h-BN (#194), C substituting for N paired with Be substituting for B, at the measured lattice, charge +1, spin 1/2, about Cs symmetry, nucleus: B with 3 N at 1.44 to 1.46 Å, 1.46 Å from the atom with the most spin, mean of 2 alike, the higher in isotropic coupling's size of 2 such / r2SCAN on HSE06 geometries (remark: in a test radical the isotropic part was over 25% off the all-electron value) / isotropic hyperfine parameter a for ¹¹B -14.7 MHz / ¹¹B anisotropic hyperfine constant b (A∥ = a + 2b) 3.16 MHz